First-principles data

| Crystal | Space group | Case | Method | Result |
|---|---|---|---|---|
| Al3Ti | P4/mmm | - | GGA-PBE | density of states within about 0.2 eV of the Fermi level 0.762 states/eV per atom; mean Fermi velocity 3.825 10⁵ m/s |
| alpha-Tl | - | - | GGA-PBE | density of states within about 0.2 eV of the Fermi level 0.442 states/eV per atom; mean Fermi velocity 10.73 10⁵ m/s |
| In2Ga | Fm-3m | using the PtIn2 cell parameters | GGA-PBE | density of states within about 0.2 eV of the Fermi level 0.453 states/eV per atom |
| rock-salt ScS | Fm-3m | +2.4% uniaxial strain along [001], other dimensions held | optB86b-vdW | density of states within about 0.2 eV of the Fermi level 0.531 states/eV per atom; mean Fermi velocity 7.119 10⁵ m/s; Drude plasma energy (mean over directions) 6.628 eV; Drude plasma energy (in the basal plane) 6.704 eV; Drude plasma energy (along c) 6.472 eV; resistivity times mean free path, ρλ (mean over directions) 8.553 10⁻¹⁶ Ω m² |
| CsCl-type BeNi | - | - | GGA-PBE | density of states within about 0.2 eV of the Fermi level 0.484 states/eV per atom; mean Fermi velocity 4.204 10⁵ m/s |
| TiZrNb2N4 | P4mm | using the Hf2ZrTiN4 cell parameters | GGA-PBEsol | density of states within about 0.2 eV of the Fermi level 0.446 states/eV per atom |
| B2 AlRu | Pm-3m | uniaxial strain ε = -0.8% along [110] | GGA-PBEsol | density of states within about 0.2 eV of the Fermi level 0.767 states/eV per atom; mean Fermi velocity 5.715 10⁵ m/s; Drude plasma energy (mean over directions) 7.939 eV; resistivity times mean free path, ρλ (mean over directions) 5.458 10⁻¹⁶ Ω m²; energy relative to the unstrained cell 0.821 meV/atom; uniaxial stress, positive in tension -2.526 GPa |
| RuLaSi3 | I4mm | - | GGA-PBE | density of states within about 0.2 eV of the Fermi level 0.366 states/eV per atom |